Calculated properties

Crystal; Symmetry; System; Theory; Mean NN distance [angstrom]; Mean distance between the niobium site and the 2 closest atoms [angstrom]
TiNb5Ga2C2; Amm2, no. 38; same cell size and shape as Zr5TiGa2C2; r²SCAN; 2.358; 2.239